First-principles data

Formula; Symmetry; Case; Functional; Remark; Result
Al3As4B; R3m, No. 160; -; LDA+SOC; -; theoretical lowest direct bandgap 0.314 eV
ZrTi2Ni3Si3; P3m1; +3% biaxial strain in the (0001) plane, other dimensions held; MACE-MPA-0 (machine-learned potential); -; "E_strain 26.83 meV per atom; mean in-plane normal stress in the tension-positive convention 8.895 GPa"
InLiTe2; P-3m1, No. 164; under 6 GPa pressure; PBE0+SOC; -; lowest zone-center optical phonon frequency (negative if imaginary) 103.8 cm⁻¹
Cu4NbZn; F-43m, No. 216; -; MS1; -; formation energy 0.1 eV per atom
CaGeRh3Si; P-6m2, No. 187; -; PBEsol; -; "c44 91.29 GPa; intraband plasma frequency ωp (isotropic average) 5.095 eV; basal-plane Drude plasma energy ħω_p 2.975 eV; ωp ∥ c 7.757 eV; orientationally averaged ρλ figure of merit 13.77 10⁻¹⁶ Ω m²; basal-plane ρλ 31.57 10⁻¹⁶ Ω m²"
CoSiTi; P63mc, No. 186; -; PET-OMat-S (machine-learned potential); without LO-TO splitting; highest-frequency Γ mode without LO–TO splitting 378 cm⁻¹
AlMo2Rh; Pmm2, No. 25; -; RPA@r²SCAN; doubtful: it includes the strain energy of another functional's geometry; formation energy -0.2 eV per atom
Fe5Ni; P4/mmm, No. 123; -; optB88-vdW; "not the ground state; doubtful: it includes the strain energy of another functional's geometry"; formation energy 0.1 eV per atom
Ga9NAs8; P31m; +2.4% biaxial strain in the (10-10) plane; PBEsol; -; average volume per atom 22 Å^3/atom
MgCd2ZnS4; R3m; -; HSE06; -; lowest zone-center optical phonon frequency (negative if imaginary) 37.25 cm⁻¹
Ag2EuGaGe; I4mm, No. 107; -; PBEsol; -; "DOS within ~0.2 eV of EF 1.555 states/eV per atom; degree of spin polarisation around EF 74.55 %; G_VRH 33.03 GPa; VRH Young's modulus 86.86 GPa; c11 122.3 GPa; c12 34.69 GPa"
AgBaPd2Pt2; Imm2, No. 44; -; HSEsol; -; average volume per atom 19 Å^3/atom
CdS4Se2Zn5; P3m1, No. 156; [11-20], [1-100] shear strain component = +1.12%; TASK; -; theoretical VBM–CBM gap 2.3 eV
zircon-type AsGdO4; -; [110], [001] shear strain component = +1.12%; PET-OMat-S (machine-learned potential); -; "E_strain 0.288 meV per atom; stress in shear 0.581 GPa"
Ba2SF2; P-3m1; -; TASK; -; theoretical lowest direct bandgap 5.267 eV
ordered SbSe0.5S1.5; Cm, No. 8; -; LDA; -; average electron effective mass 0.24 m₀
Ba2GaInO5; Ima2, No. 46; -; r2SCAN; doubtful; theoretical VBM–CBM gap 2.1 eV
wurtzite BeTe; -; +0.75% biaxial strain parallel to (11-20); PET-OMat-S (machine-learned potential); -; "direction-averaged lattice contribution to the thermal conductivity at 300 K 57.65 W m-1 K-1; κL perpendicular to c at 300 K 58.67 W m-1 K-1; lattice thermal conductivity κL along c at 300 K 55.60 W m-1 K-1; average κL at 300 K (isotopically pure) 109.2 W m-1 K-1"
L10 RhV; -; -; LDA; -; "DOS within ~0.2 eV of EF 1.038 states/eV per atom; ⟨vF⟩ 4.605 10⁵ m/s"
Rh3CoGa2; P-3m1; -; HSE06; -; lowest zone-center optical phonon frequency (negative if imaginary) 146.1 cm⁻¹
Be4HgS5; I-4m2, No. 119; -2% axial strain in the [110] direction; PBE0; -; theoretical VBM–CBM gap 3.8 eV
Pb2SSeSnTe; Imm2, No. 44; -; HSE06; -; "d_min(S–first shell) 2.891 angstrom; maximum distance from S to its first-shell neighbors 3.114 angstrom"
CuPdPtSn; I-4m2, No. 119; -; MACE-MPA-0 (machine-learned potential); without LO-TO splitting; highest-frequency Γ mode without LO–TO splitting 169 cm⁻¹
PdSeTe; P21/c, No. 14; +0.8% axial strain in the [010] direction; rVV10; without LO-TO splitting; highest-frequency Γ mode without LO–TO splitting 182 cm⁻¹
Al4Co; I4/m, No. 87; -; mBEEF; -; theoretical VBM–CBM gap 0.0 eV
Mo3Ru4V; P-6m2, No. 187; -; HISS; doubtful; average volume per atom 14 Å^3/atom
AlTaZr; Cmme, No. 67; -; PET-OMAD-S (machine-learned potential); -; "G_VRH 29.63 GPa; VRH Young's modulus 81.55 GPa; νH 0.376; polycrystalline longitudinal sound velocity 4.089 km/s; shear sound speed (polycrystalline) 1.822 km/s; Debye temperature ΘD from the average sound velocity 231.2 K"
InSeF; C2/m; -; SG4; -; harmonic mean of the directional hole effective masses 0.688 m₀
ordered In0.5Ga0.25Al0.25P0.75Sb0.25; Cm, No. 8; -; LC-ωPBE; without LO-TO splitting; highest-frequency Γ mode without LO–TO splitting 415 cm⁻¹
Cs4PI; C2/m; -; PET-OMat-S (machine-learned potential); -; average volume per atom 59 Å^3/atom
Cl4CuSc; I-4, No. 82; -; r²SCAN+D3(BJ)+SOC; -; formation energy -1.7 eV per atom
MoNb3W2; P2/m, No. 10; -; HSE06; -; lowest zone-center optical phonon frequency (negative if imaginary) 107.7 cm⁻¹